| compound | symmetry | case | functional | remark | result |
|---|---|---|---|---|---|
| VScSb | - | thin film exposing the (001) face, ~13 Å thick, indexed on the ordered crystal's axes | N12 | - | DOS near EF (about ±0.2 eV) 0.875 states/eV per atom |
| ordered Hg0.5Zn0.5C2N2Se2 | P1, no. 1 | neutral N vacancy defect, supercell size: 28 atoms | r2SCAN meta-GGA | doubtful: it relaxed to a cell whose proportions differ from the given one's by over 8% | net spin magnetization integrated over the cell 1 Bohr magnetons; maximum spin magnetic moment on a single atom 0.408 Bohr magnetons |